Q: What does HSE06 ΔSCF on r2SCAN geometries give for an Au substitutional on Zr in monoclinic ZrO2 [P21/c] (charge +1, atom: O with 3 Zr at 2.07 to 2.14 Å, 2.9 Å from the defect) (remark: such values missed their lab check)?
A: The oxygen 1s core-electron binding energy minus its value at the same site in the defect-free lattice is -0.51 eV and the O 1s core-level binding energy shift relative to the average over O sites in the perfect crystal is -0.26 eV.

Q: What does r2SCAN ΔSCF give for the O atom (of those within 4 Å) whose 1s level changes most at interstitial H (charge -1) in amorphous InGaO_x (In/Ga = 1/2) (remark: not checked against measurements; a learned potential made the glass; without the cell's charged background, about 0.2 eV higher per unit of positive charge; some sites include a lasting rearrangement of the glass; most sites probably have a lower form)?
A: The mean O 1s binding energy of 32 sites minus that of all O atoms in the defect-free film is -0.33 eV, the XPS binding-energy shift of O 1s from the oxygen average in the defect-free film (lowest value among 32 sites) is -1.30 eV, the O 1s core-level binding energy shift relative to the O average in the defect-free film (maximum over 32 sites) is 0.79 eV, the average O 1s chemical shift for oxygen bonded to 3 Ga (3 sites, relative to the mean oxygen binding energy in the defect-free film) is 0.20 eV, the ΔBE(O 1s) vs. the defect-free film's O mean, avg. of the 6 sites bonded to 2 In + 1 Ga is -0.54 eV and the ΔBE(O 1s) vs. the defect-free film's O mean, avg. of the 4 sites bonded to 2 In + 2 Ga is -0.22 eV.

Task: estimate the r2SCAN ΔSCF on HSE06 geometries result for an O atom (bonded to 1 H at 0.99 Å and 2 In at 2.08 to 2.14 Å; bonded to the added H; 1.0 Å into the amorphous InGaZnO4 from the interface) at a Ga vacancy with added 2 H (charge -1; 2.4 Å into the amorphous InGaZnO4 from the interface) in a stack of amorphous SiO2 on amorphous InGaZnO4 (remark: atoms' shifts narrowly missed their lab check; one small model of the interface; includes a wider rearrangement of the stack; atoms move off their sites).
Answer: O 1s CLS vs. mean BE inside defect-free a-InGaZnO4 0.67 eV

Q: What does LAK ΔSCF on r2SCAN geometries give for the O atom (of those within 4 Å) whose 1s level changes most at an O vacancy holding one H (charge +1) in amorphous In-Zn oxide (In:Zn = 1:3) (remark: not checked against measurements; a learned potential made the glass; without the cell's charged background, about 0.2 eV higher per unit of positive charge; some sites aren't minima in HSE06; some sites include a lasting rearrangement of the glass)?
A: The mean O 1s binding energy of 21 sites minus that of all O atoms in the defect-free film is 0.21 eV, the XPS binding-energy shift of O 1s from the oxygen average in the defect-free film (lowest value among 21 sites) is -0.47 eV, the O 1s core-level binding energy shift relative to the O average in the defect-free film (maximum over 21 sites) is 0.58 eV, the ΔBE(O 1s) vs. the defect-free film's O mean, avg. of the 4 sites bonded to 2 In + 2 Zn is 0.18 eV, the ΔBE(O 1s) vs. the defect-free film's O mean, avg. of the 10 sites bonded to 1 In + 3 Zn is 0.23 eV and the average O 1s chemical shift for oxygen bonded to 4 Zn (4 sites, relative to the mean oxygen binding energy in the defect-free film) is 0.30 eV.